Calculated properties

InGa2As3 (space group P63mc), at the lattice parameters of InGa2P3 | r2SCAN0 | theoretical smallest direct gap: 2.150 eV
Mg2PdO4 (space group Cmmm) | AM05 | formation energy: -1.71 eV per atom
delafossite YCuO2 (space group R-3m), [11-20] axis strained uniaxially by -2% | r²SCAN | energy relative to the unstrained cell: 2.980 meV/atom | uniaxial stress, positive in tension: -3.132 GPa
Mg2Hg2ZnTe5 (space group R3m) | DD-r2SCANH | theoretical band gap: 1.27 eV
Al4Se3S (space group Cm) | HSE06+D3(BJ) | volume: 23.0 Å³ per atom
SrCaCd2Sn2 (space group P3m1) | PET-OMAD-S (machine-learned potential) | formation energy: -0.57 eV per atom
CuPtNiAl3 (space group P4mm) | PBEsol | formation energy: -0.62 eV per atom
Ti2Pt2NiCuAl2 (space group P-4m2), -2% uniaxial strain along [001] | HSE06 | theoretical band gap: 0.00 eV
Zr2CoRh (space group P4/mmm) | LAK | magnetic moment: 0.38 μB per atom
Cd2Mn3SSe4 (space group R3m), at the lattice parameters of Cd2Zn3SSe4 | MACE-MPA-0 (machine-learned potential) | lowest optical phonon at the zone centre (negative if imaginary): 18.20 cm⁻¹
Y3TiRu4 (space group P4/mmm) | PET-OMat-S (machine-learned potential) | bulk modulus: 125 GPa
ZrPd2Au (space group I4/mmm) | LDA | formation energy: -0.78 eV per atom